First-principles data

An O atom (bonded to 3 In; 3.40 Å from the defect) at interstitial H (charge -1; as a hydroxyl; nearest metals In at 2.5 Å, Zn at 2.5 Å, In at 2.8 Å, Ga at 2.9 Å and In at 3.0 Å) in a-InGaZnO₄ (low density, 4.75 g/cc) was studied in LAK on r2SCAN geometries (remark: such values missed their lab check; a learned potential made the glass; metals trap two of the electrons, and in HSE06 such forms are almost never as stable as charge +1), where its ¹⁷O quadrupole coupling C_Q (eQV_zz/h) equals 4.94 MHz.